{"compound": "Nb3Mo5", "space_group": "P4/mmm", "method": "DFT-HSE06", "lowest optical phonon at the zone centre (negative if imaginary) [cm⁻¹]": 72.46}
{"compound": "TlBa₂PCl₂", "space_group": "P6̄m2, #187", "system": "ε_[11̄00] = -1.5%, uniaxial", "method": "PBE0@PBE", "theoretical band gap [eV]": 2.00}
{"compound": "SrBaSb₂O₆", "space_group": "Cm, #8", "method": "DFT (LDA)", "remark": "doubtful: it includes the strain energy of another functional's geometry", "energy of formation [eV/atom]": -2.42}
{"compound": "SrMg2PbTe4", "space_group": "P2/m", "method": "SevenNet-l3i5 (machine-learned potential)", "volume [Å³/atom]": 31.6}
{"compound": "Gd₃Si₇", "space_group": "Cmmm, #65", "method": "DFT-PBEsol", "density [g/cm³]": 5.988, "mean distance to the nearest neighbour [Å]": 2.691, "lattice constant a [Å]": 3.820, "lattice constant b [Å]": 24.95, "lattice constant c [Å]": 3.889, "mean distance from the Si site to its 12 nearest neighbours [Å]": 3.041}
{"compound": "CoPt7", "space_group": "Fm-3m", "method": "SevenNet-0 (machine-learned potential)", "remark": "without LO-TO splitting", "top optical phonon [cm-1]": 140}
{"compound": "MnMgF₆", "space_group": "Fm3̄m, #225", "system": "AFM ↑↑↓↓", "method": "HSE12", "largest spin moment on one atom [μB]": 2.521}
{"compound": "NbCoSr₂O₆", "space_group": "Fm3̄m, #225", "method": "DFT-PBEsol", "volume [Å³/atom]": 11.5}